DFT results

compound & symmetry & method & result \\
\hline
alpha-Cu$_{3}$V$_{2}$O$_{8}$ & - & r2SCAN+U & calculated E$_{g}$ after Li filling 0.39 eV \\
Al2 B2 Ba1 O7 & R32, rhombohedral & AFQMC on cohesion (with the RPA's size correction) & AFQMC cohesive energy 6.46 eV/atom; ratio of the correlation contribution to the total cohesive energy 27 % \\
intermetallic Sc$_{3}$Ir$_{4}$Ga & Pmmm, orthorhombic & r²SCAN & enthalpy of formation -0.97 eV/atom \\
CoC$_{6}$O$_{2}$N$_{6}$H$_{8}$ & C2/m, monoclinic & HSE06 & calculated min. direct gap 4.21 eV \\
Cs2 I6 Si1 & Fm$\bar{3}$m, cubic & HSE06 & calculated E$_{g}$ 0.81 eV \\
RbSrBr$_{3}$ (rubidium strontium bromide) & Cmcm, orthorhombic & r2SCAN+rVV10 & enthalpy of formation -2.26 eV/atom \\
RbNaZrS$_{3}$ (rubidium sodium zirconium sulfide) & C2/c, monoclinic & diffusion Monte Carlo on cohesion (with LDA's fixed nodes, against r2SCAN+rVV10) & diffusion Monte Carlo correction to the cohesive energy -0.13 eV/atom \\
AlHf$_{4}$N$_{3}$ (aluminum hafnium nitride) & P6$_{3}$/mmc, hexagonal & r²SCAN & shear elastic modulus 134 GPa; modulus of elasticity in tension 330 GPa \\
hexagonal Al$_{4}$SiC$_{4}$ & - & G0W0@r2SCAN, before the exciton & calculated G0W0 band gap without excitonic effects 2.21 eV \\
(110)-oriented B2 CoAl surface & - & r²SCAN & surface energy σ 2.39 J/m2 \\
F1 Ga1 O1 & Pnma, orthorhombic & HSE06 & calculated E$_{g}$ 4.72 eV \\
ZnCoFe4O8 & F-43m & r2SCAN+U & B$_{0}$ 184 GPa \\